We ran transition-state theory on HSE06-D3(BJ)//r2SCAN+rVV10 on the etch step (*O)SiF3 + CF2(g) → SiF3-CF2-*O (CF2 inserting into the Si-O back bond; once the site has reacted with 1 HF) on F-terminated α-quartz SiO2(0001) (9.7 F/nm²) (simulation box with 1.44 nm² in-plane area) (remark: r2SCAN+rVV10 missed its lab check on barriers) and found that its log10 of the elementary-step rate per free surface site in s⁻¹ from the gas at p = 1 Torr and T = 25 °C is -19.3, its log10 of the elementary-step rate per free surface site in s⁻¹ from the gas at p = 1 Torr and T = 250 °C is -10.9, its log10 of the elementary-step rate per free surface site in s⁻¹ from the gas at p = 1 Torr and T = 600 °C is -6.3, its base-10 logarithm of the first-order rate constant in s⁻¹ for reaction of the adsorbed reactant at 25 °C is -11.8 and its base-10 logarithm of the first-order rate constant in s⁻¹ for reaction of the adsorbed reactant at 250 °C is -2.5. When the etch step (*Si)GeH2(OH) + HF(g) → *SiH + GeH2F(OH)(g) (HF breaking the last Ge-Si back bond) on Si(111), with one H on each top Si atom (1.15 nm² cell) is calculated with transition-state theory on ωB97M-V//r2SCAN+rVV10 (remark: r2SCAN+rVV10 missed its lab check on barriers), the log10 of the gas-surface reaction rate per open site in s⁻¹ at 1 Torr and 25 °C, gas phase as the initial state is -23.9, the log10 of the gas-surface reaction rate per open site in s⁻¹ at 1 Torr and 250 °C, gas phase as the initial state is -12.5, the log10 of the gas-surface reaction rate per open site in s⁻¹ at 1 Torr and 600 °C, gas phase as the initial state is -6.3, the log10 of the first-order rate constant in s⁻¹ for reaction of the adsorbed reactant at 25 °C is -21.8, the log10 of the first-order rate constant in s⁻¹ for reaction of the adsorbed reactant at 250 °C is -7.1 and the log10 of the first-order rate constant in s⁻¹ for reaction of the adsorbed reactant at 600 °C is 0.8.